| crystal | space group | system | method | remark | result |
|---|---|---|---|---|---|
| SnSiGe2 | I-42d | +1% strain applied along the [001] axis | PET-MAD-S 1.6 (machine-learned potential) | - | V/N 24.8 Å3/atom |
| Sc5AlN6 | C2/m | +1.6% biaxial strain in the (001) plane | DFT (PBE) | - | strain energy per atom 6.603 meV/atom; average in-plane stress (σ_xx + σ_yy)/2 (tensile > 0) 6.014 GPa |
| ZrHfO4 | P-4m2 | at 9 GPa | DFT (PBE) | - | CBM effective mass 0.83 m_0 |
| WMoSe2Te2 | P3m1 | +1.6% strain applied along the [1-100] axis | rev-vdW-DF2 | - | lattice parameter along the a axis 3.457 Å; lattice constant c 27.04 Å; crystal density 8.304 g/cc; average nearest-neighbor distance ⟨d_NN⟩ 2.614 Å; minimum first-shell coordination distance d_min of Mo 2.556 Å; distance from Mo to its farthest first-shell neighbor 2.733 Å |
| orthorhombic InS | Pnnm | - | DFT (PBEsol) | - | distance from S to its farthest first-shell neighbor 2.574 Å |
| Co4SiGe3 | R3 | - | DFT (PBE) | - | ΔE_f -0.25 eV per atom |
| Li2Y | Fd-3m | - | MACE-MPA-0 (machine-learned potential) | - | isotropic aggregate V_P 3.167 km s⁻¹; transverse acoustic velocity v_T in polycrystalline form 1.684 km s⁻¹; Debye temperature (elastic) 195.8 K |
| La2NiZnSb4 | P-4m2 | - | DFT (PBEsol) | - | DOS near E_F (about ±0.2 eV) 0.326 states/eV per atom |
| Ca2GeO4 | P63mc | - | HSE03 | - | calculated E_g 4.23 eV |
| In4Te2SeS | P3m1 | - | PBE0 | - | calculated E_g 1.47 eV |
| Hg2Cd | I4/mmm | - | SCAN | doubtful | ⟨v_F⟩ 10.97 10⁵ m/s |
| Ge5SSe2Te2 | P1 | - | DFT (PBEsol) | - | V/N 23.4 Å3/atom |
| SnSi3O8 | Imm2 | - | DFT (PBE) | - | crystal density 4.986 g/cc; average nearest-neighbor distance ⟨d_NN⟩ 1.803 Å; lattice parameter along the a axis 6.242 Å; b 6.260 Å; lattice constant c 11.28 Å |
| WTeSe | - | nanosheet, under an in-plane biaxial strain of +2.25% | DFT (PBEsol) | - | average nearest-neighbor distance ⟨d_NN⟩ 2.597 Å; geometric thickness (center to center of the outermost atoms) 3.706 Å; minimum first-shell coordination distance d_min of W 2.537 Å; distance from W to its farthest first-shell neighbor 2.720 Å |
| wurtzite AlSb | P63mc | (0001)-plane biaxial strain: +2.4% | CHGNet 0.3.0 (machine-learned potential) | - | strain energy per atom 6.550 meV/atom; average in-plane stress (σ_xx + σ_yy)/2 (tensile > 0) 1.293 GPa |
| Mo3Cr3Pb2 | R32 | - | PET-OMat-S (machine-learned potential) | - | lowest Γ-point phonon frequency excluding acoustic modes (imaginary reported as negative) 65.78 cm^-1 |